* CdMgSSe (space group R3m), (11-20) surface, 6.2 Å film: MACE-MPA-0 (machine-learned potential) surface energy per unit area 0.39 J m-2